1. slab model of the tetragonal Hf$_{0.5}$Zr$_{0.5}$O$_{2}$ (112) surface (P42/nmc, free-standing, 8 cation layers), top and bottom each with 2 replacement(s) of one O by 2 F per 37 Å² cell, alternating atomic layers of Hf and Zr, (hkl) in the 3.6 × 3.6 × 5.2 Å setting: PBEsol on r2SCAN+rVV10 geometries (remark: not checked against measurements; rough, as the bare film leaves this phase) ΔE$_{rxn}$ per O exchanged for 2 F (clean-slab reference, HF consumed, H$_{2}$O formed, negative if favored) -2.250 eV
2. a free-standing (100) film of 8 cation layers cut from tetragonal (P42/nmc) ZrO2, indexed on a 3.6 × 3.6 × 5.2 Å cell, with 1 × (3 O replaced by 2 N) on each face per 37 Å² cell: HSE06 on r2SCAN+rVV10 geometries (remark: not checked against measurements; it may have no barrier to the lower form; rough, as the bare film leaves this phase; only metastable) energy of the substituted film plus released H$_{2}$O minus that of the bare film plus consumed NH$_{3}$, per 3 O replaced by 2 N 4.575 eV
3. slab model of the tetragonal HfO$_{2}$ (110) surface (P42/nmc, free-standing, 6 cation layers), (a, b, c) = (3.6, 3.6, 5.2) Å for indexing, 2:1 F-for-O exchange on both faces, 2 O replaced per face per 26 Å² cell: r2SCAN+rVV10 (remark: not checked against measurements; it may have no barrier to the lower form; the bare film was held to its symmetry; only metastable) ΔE$_{rxn}$ per O exchanged for 2 F (clean-slab reference, HF consumed, H$_{2}$O formed, negative if favored) -3.006 eV, ionization energy shift with respect to the bare film (referenced to the bulk band edge, average of both faces) 0.00 eV